DFT results

- Cu2O3 (copper(III) oxide) (space group R-3c, rhombohedral): r2SCAN+U thermal-conductivity-weighted median phonon mean free path Λ_50 at 300 K (Boltzmann transport, r2SCAN with Hubbard U) 95.6 nm, four-phonon contribution to the total scattering rate of heat-carrying phonons at 300 K (BTE, r2SCAN+U) 3.0 %